| formula | functional | N-H distance to the leaving ligand in the reactant [Å] | total Wiberg-Mayer bond order to the leaving ligand | relaxed force constant of the bond that breaks [N/m] | Bader charge on the leaving ligand in the reactant [e] | electronic dissociation energy to unrelaxed fragments [kJ/mol] |
|---|---|---|---|---|---|---|
| gas-phase reaction NH2Br → NHBr + H | PBE0-D3(BJ) | 1.016 | 0.88 | 685 | 0.39 | 411 |